Calculated properties

## S5 Ta1 V1 in I4mm
rSCAN results
DOS within ~0.2 eV of EF: 0.542 states/eV per atom

## Al1 Ga1 W6 in Pm-3, +2.4% uniaxial strain along [110]
PBEsol results
theoretical bandgap: 0.00 eV

## Br2 Ti1, isolated sheet
HSE06 results
electron affinity (EA): 4.09 eV

## CaCdHg6S8 in P-42m, at 4 GPa
GLLB-SC results
hole effective mass (harmonic mean over directions): 0.293 m_0

## C1 Ta1 in P6_3mc
PBE results
DOS within ~0.4 eV of EF: 0.425 states/eV per atom

## Cr3 O8 W1 in Cmmm, -0.8% biaxial strain in the (001) plane
PBEsol results
net magnetization: 0.66 Bohr magnetons per atom

## B2 PdLi, +2% biaxial strain in the (001) plane, other dimensions held
PBEsol results
wavenumber of the lowest-lying optical phonon at the Brillouin zone centre (negative if imaginary): 370.4 1/cm

## Ni1 Pd1 Si2 in Pmn2_1, +1% uniaxial strain along [001]
PBE results
remark: doubtful
DOS within ~0.2 eV of EF: 0.250 states/eV per atom

## Al1 O4 Ta1 in C2/m, -2% biaxial strain in the (001) plane
PBEsol results
hole effective mass (harmonic mean over directions): 2.463 m_0
energy difference ΔE with respect to the unstrained lattice: 12.86 meV atom⁻¹
average of the two in-plane principal stresses (tension taken as positive): -8.639 GPa

## In3Al5N8 in P3m1, +0.75% shear strain between [1-100] and [0001]
PBEsol results
hole effective mass (harmonic mean over directions): 0.601 m_0
energy difference ΔE with respect to the unstrained lattice: 0.146 meV atom⁻¹
σ_shear: 0.498 GPa

## Ag2Cl3 in R-3c
LDA results
lattice parameter a: 6.434 Å
unit-cell edge length c: 17.50 Å
ρ: 5.116 g/cc
mean distance to the closest neighbouring atom: 2.552 Å

## WMoSi4 in P2, +3% biaxial strain in the (001) plane, other dimensions held
HSE06 results
theoretical bandgap: 0.41 eV